First-principles data

At the HSE06 level, Bi substituting for Sb (Bi_Sb) (9-fold site) in BaPd6Sb4 in P-6m2 (1 in 12) shows a substitution energy E_sub of 0.60 eV. At the r²SCAN level, Pt substituting for Nb (Pt_Nb) in AlB2-type NbB2 in P6/mmm (1 in 8) (remark: doubtful: it includes the strain energy of another functional's geometry) shows a substitution energy E_sub of 4.00 eV. At the LDA level, Bi substituting for Sn (Bi_Sn) in Ca2SnO4 in Imma (1 in 4) (remark: doubtful: it includes the strain energy of another functional's geometry) shows a substitution energy E_sub of 2.59 eV. At the LDA level, Pb substituting for Al (Pb_Al) (5-fold site) in andalusite (Al2SiO5) (1 in 8) (remark: doubtful: it includes the strain energy of another functional's geometry) shows a substitution energy E_sub of 8.36 eV. At the PBEsol level, Si substituting for Bi in Bi4Ge3O12 in I-43d (1 in 8) shows a substitution energy E_sub of -0.55 eV. At the HSE06 level, Sb substituting for Ru in RuB in P-6m2 (1 in 18) shows a substitution energy E_sub of 5.26 eV. At the HSE06 level, Sc substituting for Bi (Sc_Bi) in kawazulite (Bi2Te2Se) (1 in 14) (remark: doubtful: it includes the strain energy of another functional's geometry) shows a substitution energy E_sub of -3.29 eV. At the LDA level, As substituting for Sb (As_Sb) in Ag3SbSe3 in R-3 (1 in 4) (remark: doubtful: it includes the strain energy of another functional's geometry) shows a substitution energy E_sub of 0.73 eV.